Calculated properties

Al3 Ga1 In4 Se4 Te4, ultrathin sheet by PET-OMAD-S (machine-learned potential) (remark: doubtful: the cell and its end members may not have kept one structure) => energy of mixing from InGaSeTe and InAlSeTe as such sheets -2.419 meV/atom